pre-reactive complex of the abstraction AlH(CH₃)₂ + F → Al(CH₃)₂ + HF in the gas phase, multiplicity = 2 by ωB97M-V//ωB97X-D3(BJ) (remark: not checked against measurements) => relative enthalpy ΔH at 298 K (isolated reactants taken as zero) -344.0 kJ mol⁻¹
reactant complex (RC) for the ligand-exchange reaction Ga(C₂H₅)F₂ + Zn(C₂H₅)₂ → Ga(C₂H₅)₂F + Zn(C₂H₅)F in the gas phase, 2S+1 = 1 by ωB97M-V//ωB97X-D3(BJ) (remark: not checked against measurements) => relative enthalpy ΔH at 298 K (isolated reactants taken as zero) -46.8 kJ mol⁻¹
encounter complex in the gas-phase protolytic reaction of Ni(CH₃O)Cl with CH₃OH yielding Ni(CH₃O)₂ and HCl, spin multiplicity 3 by PBE0-D3(BJ)//ωB97X-D3(BJ) (remark: not checked against measurements) => relative enthalpy ΔH at 298 K (isolated reactants taken as zero) -70.4 kJ mol⁻¹
pre-reactive complex of Cl with Sc(N(CH₃)₂)3 ahead of the gas-phase abstraction to Sc(CH₃NCH₂)(N(CH₃)₂)2 + HCl, multiplicity = 2 by r²SCAN-D4//ωB97X-D3(BJ) (remark: not checked against measurements) => relative enthalpy ΔH at 298 K (isolated reactants taken as zero) -346.8 kJ mol⁻¹
product complex of the gas-phase ligand exchange Sn(N(CH3)2)4 + AlCl3 → Sn(N(CH3)2)3Cl + Al(N(CH3)2)Cl2, 2S+1 = 1 by PW6B95-D3(BJ)//ωB97X-D3(BJ) (remark: not checked against measurements) => relative enthalpy ΔH at 298 K (isolated reactants taken as zero) -238.5 kJ mol⁻¹
the reactant complex of the gas-phase reaction Hf(CH3O)(MeCp)2(CH3) + Si(O)(OSiH3)2 → Hf(OSi(OSiH3)2(cyclo[C(CH3)CHCHCHCH]))(CH3O)(MeCp)(CH3), singlet; second reactant: a molecular model of a silanone, which is an Si=O; surface modeled: silica by PBE0-D3(BJ)//ωB97X-D3(BJ) (remark: not checked against measurements) => relative enthalpy ΔH at 298 K (isolated reactants taken as zero) -33.0 kJ mol⁻¹
post-reactive complex in the gas-phase reaction of AlHCl₂ with H₂ to give AlH₂Cl and HCl, 2S+1 = 1 by ωB97M-V//ωB97X-D3(BJ) (remark: not checked against measurements) => relative enthalpy ΔH at 298 K (isolated reactants taken as zero) 115.6 kJ mol⁻¹
the reactant complex of the gas-phase reaction MoO2(acac)2 + C6H5OH → MoO2(OC6H5)(acac) + Hacac, singlet; second reactant: a molecular model of a phenolic hydroxyl; surface modeled: an oxidised carbon mask, or a resist; Hacac: acetylacetone (enol), acac: acetylacetonate by ωB97M-V//ωB97X-D3(BJ) (remark: not checked against measurements) => relative enthalpy ΔH at 298 K (isolated reactants taken as zero) -52.6 kJ mol⁻¹
product complex of the gas-phase reaction Hf(CH3)2Cp2 + HOSiH2OSiH2OH → Hf(OSiH2OSiH2OH)(CH3)2Cp + CpH, singlet; path: direct proton transfer from the second OH; second reactant: a molecular model of a pair of neighbouring silanols; surface modeled: silica by ωB97M-V//ωB97X-D3(BJ) (remark: not checked against measurements) => relative enthalpy ΔH at 298 K (isolated reactants taken as zero) -49.7 kJ mol⁻¹
reactant-side complex in the gas-phase protolytic ligand exchange AlF₃ + CH₃C(O)OH → Al(CH₃C(O)O)F₂ + HF, 2S+1 = 1 by PW6B95-D3(BJ)//ωB97X-D3(BJ) (remark: not checked against measurements) => relative enthalpy ΔH at 298 K (isolated reactants taken as zero) -172.4 kJ mol⁻¹
reactant complex (RC) for the ligand-exchange reaction RhCl(PF₃)₂ + SiH₂I₂ → RhI(PF₃)₂ + SiH₂ClI in the gas phase, 2S+1 = 1 by PW6B95-D3(BJ)//ωB97X-D3(BJ) (remark: not checked against measurements) => relative enthalpy ΔH at 298 K (isolated reactants taken as zero) -92.8 kJ mol⁻¹
pre-reaction complex of the gas-phase insertion RuCl₂(CO)₃ + SiF₂ → Ru(SiClF₂)Cl(CO)₃, 2S+1 = 1 by ωB97M-V//ωB97X-D3(BJ) (remark: not checked against measurements) => relative enthalpy ΔH at 298 K (isolated reactants taken as zero) -100.2 kJ mol⁻¹